When CaPd3Al5 (space group Cmcm) is calculated with DFT (r2SCAN), the wavelength (dip in reflectance) is 460 nm and the reflectance (dip in reflectance) is 39 %.
When ZrTaSn (space group P4/nmm, #129) is calculated with DFT (r2SCAN), the wavelength (dip in reflectance) is 440 nm and the reflectance (dip in reflectance) is 48 %.